| compound | symmetry | case | theory | remark | result |
|---|---|---|---|---|---|
| CuInSeS | I2_12_12_1 | - | r2SCAN | - | average volume per atom 22.8 A^3/atom |
| CoGe(BO3)2 | R-3 | at a temperature of 600 K | r²SCAN+U | - | lattice contribution to the thermal conductivity parallel to a 10 W/m-K; lattice thermal conductivity κl in the b direction 10 W/m-K; κL,c 7.1 W/m-K |
| Bi8Te3 | R-3m | - | r²SCAN+rVV10 | - | relative change in cell parameter a (%) for a relative volume change of 1% 0.15; % change in c per 1% change in cell volume 0.71 |
| orthorhombic calcium hafnate | Pnma | at a temperature of 600 K | r2SCAN | - | third-order force as a percentage of the second-order force for classical thermal displacements 20; percentage contribution of four-phonon processes to the scattering of heat-carrying phonons 18; percentage contribution of tunneling to thermal conductivity 26 |
| pyrite FeS2 | Pa-3 | holes | r²SCAN + SOC | The undoped crystal's own electrons and holes change the coefficient by 10 μV/K or more up to 10¹⁸ per cm³ at 600 K and up to 10²⁰ at 900 K, and the second set's often at heavier doping and lower temperature too. Those values, of which some even have their sign reversed, hang on the gap, and on giving electrons and holes the same relaxation time. r2SCAN usually makes a gap too narrow; The holes are so heavy that they may hop rather than move in bands, which the calculation assumes | maximum power factor divided by relaxation time at 300 K 24 ×10¹⁰ W/(m K² s); maximum power factor divided by relaxation time at 600 K 31 ×10¹⁰ W/(m K² s); maximum power factor divided by relaxation time at 900 K 30 ×10¹⁰ W/(m K² s) |
| B2 LaMg | - | - | r2SCAN | - | rms vibrational amplitude of lanthanum along a single axis at T = 0 K 0.044 Å; rms vibrational amplitude of magnesium along a single axis at T = 0 K 0.068 Å |
| CdBeS2 | Pmc21 | - | r2SCAN | - | elastic tensor component C11 111 GPa; elastic tensor component C12 49.9 GPa; elastic tensor component C13 38.8 GPa; elastic tensor component C22 132 GPa; elastic tensor component C23 56.0 GPa; elastic tensor component C33 149 GPa |
| Rb2NiF4 | I4/mmm | - | r²SCAN+U | - | rms vibrational amplitude of rubidium along a single axis at T = 0 K 0.048 Å; rms vibrational amplitude of nickel along a single axis at T = 0 K 0.041 Å; rms vibrational amplitude of fluorine along a single axis at T = 0 K 0.065 Å |
| Sc2(SO3)3 | P63/m | - | HSE06 | - | electronic contribution to the dielectric constant 2.79; refractive index (RI) 1.67; birefringence Δn 0.076; below-gap reflectance 0.063; electronic polarisability 19.1 Å³ per formula unit |
| RhTe | P63/mmc | - | r2SCAN | - | plasma frequency 5.7 eV; square root of the mean-square Fermi velocity 0.65 ×10⁶ m/s; ω_log 12 meV; Allen–Dynes root-mean-square phonon frequency ω2 13 meV; electron-phonon coupling constant λ times mean square phonon energy 110 meV²; phonon energy ħω where cumulative λ(ω) reaches λ/2 12 meV |
| AgCd2AlTe4 | I-42m | - | r²SCAN+rVV10 and r²SCAN | signs depend on the cell's orientation | d14 coefficient -7.0 pC/N; d36 coefficient -3.0 pC/N |
| stannite-type CZGS | - | - | r2SCAN | - | static relative permittivity 10.5 |